Task: estimate the r2SCAN result for L12 lanthanum tristannide [Pm-3m].
Answer: ħω_p (r²SCAN) 7.21 eV, 300 K resistivity of 8-nm-wide square nanowires calculated with the r²SCAN functional 39.3 uOhm cm, Ziman resistivity ρ<sub>e</sub>-ph at T = 77 K 6.01 uOhm cm, r2SCAN phonon-limited TCR at 300 K 0.34 % per K, τ<sub>Drude</sub> (300 K, r2SCAN) 3.5 fs and resistivity ratio of the least conductive to the most conductive direction at the r2SCAN level 1